Computed values

Zr2CSn MAX phase in P63/mmc, -0.8% uniaxial strain along [11-20] by DFT-PBE → mean atomic volume 18 Å³ per atom
TiMo in R-3m, at 1.5 GPa by DFT-PBE → mean atomic volume 16 Å³ per atom